First-principles data

Formula  System  Method  Remark  Zr 3d binding energy relative to gas-phase ZrF$_{4}$ (solid referenced to the Fermi level, gas to the vacuum level) [eV]
orthorhombic Hf$_{0.5}$Zr$_{0.5}$O$_{2}$ thin film between (111)-oriented TiN electrodes, with 5.6 additional oxygen atoms per square nanometer  Zr atom (bonded to 6 O at 2.05 to 2.26 Å and 1 F at 2.25 Å; bonded to the added F; 3.0 Å into the orthorhombic Hf0.5Zr0.5O2 from the electrode's outer plane that the polarization points away from) at interstitial F (2.1 Å into the orthorhombic Hf0.5Zr0.5O2 from the electrode's outer plane that the polarization points away from) in a stack  r2SCAN ΔSCF  atoms' shifts narrowly missed their lab check; one small model of the interface; the oxide has a head-to-head domain wall; a final state screened by an electron from the metal, up to 1 eV under the poorly screened one; the oxide's binding energies are probably too high  -9.10